HSE06 run on ordered Hf₀.₅Zr₀.₅O₂ [Pc], Ta_{Hf}–La_{Zr} center, ordered alloy structure (remark: some electrons of La_Zr–Ta_Hf(-4) may be the host's own) finished: metastable (4-/3-) charge transition level above the VBM = 5.14 eV, metastable (4-/3-) charge transition level below the CBM = 0.44 eV
r2SCAN run on columbite-type magnesium metavanadate, electron trapped by its own lattice distortion finished: E_trap = 0.48 eV, energy level below the conduction band minimum = 1.19 eV, lattice deformation energy = 0.71 eV, activation energy for hopping = 0.12 eV
r2SCAN+rVV10 run on AgCuAl₂Te₄ [I-4] finished: dNN(Cu–Te) = 2.58 Å, dNN(Al–Te) = 2.62 Å, dNN(Ag–Te) = 2.75 Å
r2SCAN+rVV10 with HSE06 band edges run on GeAsS [Pnna], point defect Br_{S} (remark: further charges may be stable) finished: zero-phonon line for hole capture in charge state -1 = 1.62 eV, dFC (hole capture, initial charge state -1) = 0.35 eV, mean energy of the phonons coupled to hole capture by a centre of charge -1 = 21 meV, lower-bound Huang-Rhys factor for capture of a hole by the defect with charge -1 = 17.1, classical activation barrier to radiationless hole capture at a centre of charge -1 = 1.15 eV, photoluminescence peak energy for radiative recombination of a valence-band hole with the defect in charge state -1 = 1.27 eV
r2SCAN run on TiW₃ [P4/mmm], point defect V_{W}×, lattice site 2e, (x, y, z) = (0, 0.5, 0.5), at the W-rich chemical potential finished: formation energy before relaxation = 3.44 eV, variation of the total magnetic moment = 0.0 Bohr magnetons
HSE06 run on Ba5Fe4S11 [Pmn21], (100) surface, ending in S over Ba and BaS, from the bulk band edges finished: E_vac − E_CBM = 3.18 eV
r2SCAN+rVV10 with HSE06 band edges run on dehydroxylated pyrophyllite (Al2Si4O11) [P-1], interstitial Al, in the growth that favours it most finished: formation energy at the VBM for charge state +3 = -2.39 eV, formation energy at the VBM for charge state +2 = -0.80 eV, formation energy at the VBM for charge state +1 = 1.13 eV, formation energy at the VBM for charge state 0 = 6.12 eV, formation energy at the VBM for charge state -1 = 11.52 eV
r2SCAN with HSE06 band edges run on ordered AgIn₀.₅Al₀.₅O₂ [P-3m1], point defect V_{Al} (remark: further charges may be stable) finished: number of unpaired spins in charge state +1 = 0.00, number of unpaired spins in charge state -1 = 0.00, number of unpaired spins in charge state -2 = 1, number of unpaired spins in charge state -3 = 0.00
r2SCAN with HSE06 band edges run on palmierite-type strontium orthophosphate, point defect Hᵢ, Δμ at the growth limit of lowest defect ΔHf finished: formation energy at the VBM for charge state +1 = -2.03 eV, formation energy at the VBM for charge state -1 = 7.54 eV
r2SCAN+rVV10 run on ordered CaBr₁.₅Cl₀.₅ [C2/m] finished: cell volume per atom = 30.9 A^3/atom
HSE06 run on K₄Fe₂O₅ [P2₁/c], (010) surface plane, terminated by O over O and KFe, from the bulk band edges finished: ionisation energy = 4.59 eV
r2SCAN run on Sr₃EuRhO₆ [R-3c], (02-21) surface plane, terminated by O (out of SrEuO₂) over O, Sr₂Rh, O, O and SrEuO₂, from the bulk band edges finished: ionisation energy = 3.68 eV
r2SCAN run on YIrSi₂ [Immm], (100) surface plane, terminated by YIrSi₂ over YIrSi₂ finished: specific surface energy = 1.79 J/m^2
r2SCAN run on LaMnN₂ [Pmmn], (001) surface plane, terminated by N over La finished: theoretical Eg(surface) = 0.47 eV
r2SCAN with HSE06 band edges run on Ag₂GaBO₄ [I-4], point defect V_{O}, host decomposition products as atomic reservoirs (remark: further charges may be stable) finished: midgap formation energy = 1.91 eV
r2SCAN+rVV10 with HSE06 band edges run on CsAgO [I4/mmm], point defect Agᵢ finished: PL FWHM (300 K, hole capture, initial charge -1) = 0.31 eV